{"compound": "NiAl", "space_group": "P3m1", "system": "(11-20) surface, 5.4 Å film", "method": "r²SCAN", "remark": "doubtful: it includes the strain energy of another functional's geometry", "surface energy [J/m²]": 1.75}
{"compound": "(001) Nb2B3 surface", "space_group": "Cmcm", "system": "9.3 Å thick layer", "method": "r2SCAN+SOC", "remark": "doubtful: it includes the strain energy of another functional's geometry", "surface energy [J/m²]": 3.11}
{"compound": "CaRuRhAs2", "space_group": "I-4m2", "system": "(100) surface, 4.1 Å film", "method": "r²SCAN", "surface energy [J/m²]": 1.26}
{"compound": "(001) ScBiO3 surface", "space_group": "P21/c", "system": "11.3 Å thick layer", "method": "r2SCAN+rVV10", "surface energy [J/m²]": 0.69}
{"compound": "(110) Co4PdAl5 surface", "space_group": "P4/mmm", "system": "7.9 Å thick layer", "method": "r²SCAN", "surface energy [J/m²]": 2.28}
{"compound": "NbIr", "space_group": "Pmma", "system": "(100) surface, 6.8 Å film", "method": "PBEsol", "surface energy [J/m²]": 2.63}
{"compound": "(110) AuO surface", "space_group": "I41/a", "system": "7.2 Å thick layer", "method": "PET-OMat-S (machine-learned potential)", "surface energy [J/m²]": 0.64}
{"compound": "TaIrSi", "space_group": "Pnma", "system": "(110) surface, 9.7 Å film", "method": "r2SCAN+SOC", "surface energy [J/m²]": 2.88}
{"compound": "(010) Ga3AlN2As2 surface", "space_group": "Cm", "system": "3.5 Å thick layer", "method": "r²SCAN", "surface energy [J/m²]": 0.11}
{"compound": "(10-10) MgSc2SnO6 surface", "space_group": "P-3m1", "system": "5.8 Å thick layer", "method": "r2SCAN+D3(BJ)-ATM", "surface energy [J/m²]": 1.03}
{"compound": "(101) Mn3B2 surface", "space_group": "P4/mbm", "system": "5.1 Å thick layer", "method": "AM05", "remark": "doubtful: it includes the strain energy of another functional's geometry", "surface energy [J/m²]": 3.75}
{"compound": "(11-20) InBi surface", "space_group": "P-6m2", "system": "8.6 Å thick layer", "method": "AM05", "remark": "doubtful: it includes the strain energy of another functional's geometry", "surface energy [J/m²]": 0.39}
{"compound": "RbHS", "space_group": "Cmcm", "system": "(100) surface, 12.2 Å film", "method": "HSE06", "surface energy [J/m²]": 0.14}
{"compound": "auricupride (AuCu3)", "system": "(311) surface, 5.6 Å thick layer", "method": "HSE06", "remark": "doubtful: it includes the strain energy of another functional's geometry", "surface energy [J/m²]": 1.41}
{"compound": "(101) Ti5Sb3 surface", "space_group": "I4/mcm", "system": "4.8 Å thick layer", "method": "r²SCAN", "surface energy [J/m²]": 0.95}
{"compound": "ErSF", "space_group": "P4/nmm", "system": "(100) surface, 5.6 Å film", "method": "PBEsol", "remark": "not the ground state", "surface energy [J/m²]": 0.70}
{"compound": "CoAl3", "space_group": "P42/mnm", "system": "(100) surface, 15.5 Å film", "method": "OFR2", "remark": "doubtful: it includes the strain energy of another functional's geometry", "surface energy [J/m²]": 2.02}
{"compound": "LaY4As5", "space_group": "C2/m", "system": "(110) surface, 7.8 Å film", "method": "PBEsol", "surface energy [J/m²]": 1.52}
{"compound": "(010) BaCF surface", "space_group": "C2/m", "system": "10.8 Å thick layer", "method": "HSE06", "surface energy [J/m²]": 0.51}
{"compound": "(11-20) CeAgGe surface", "space_group": "P63mc", "system": "6.7 Å thick layer", "method": "PBEsol", "surface energy [J/m²]": 1.28}
{"compound": "(11-20) SrCoNi2 surface", "space_group": "R-3m", "system": "4.0 Å thick layer", "method": "LDA", "surface energy [J/m²]": 2.00}
{"compound": "(10-10) TaMnGe surface", "space_group": "P-62m", "system": "22.2 Å thick layer", "method": "MACE-MPA-0 (machine-learned potential)", "surface energy [J/m²]": 2.01}
{"compound": "MgCdTe2", "space_group": "R3m", "system": "(11-20) surface, 4.6 Å film", "method": "HSE12", "remark": "doubtful: it includes the strain energy of another functional's geometry", "surface energy [J/m²]": 0.25}
{"compound": "(100) Zr2TaSi2 surface", "space_group": "P4/mbm", "system": "17.1 Å thick layer", "method": "LDA (VWN)", "remark": "doubtful: it includes the strain energy of another functional's geometry", "surface energy [J/m²]": 2.92}